{"compound": "CoMnCr₂O₆", "space_group": "R3", "method": "r²SCAN+U and HSE06", "largest shear thickness coupling k2 [%]": 0.7, "largest clamped film e31f [C/m²]": 0.43, "largest harvesting figure [GPa]": 1.8}
{"compound": "MgZrNi₂Sb₂", "space_group": "I4̄2d", "method": "DFT (r2SCAN)", "largest shear thickness coupling k2 [%]": 0.1, "largest clamped film e31f [C/m²]": 0.16, "largest harvesting figure [GPa]": 0.12}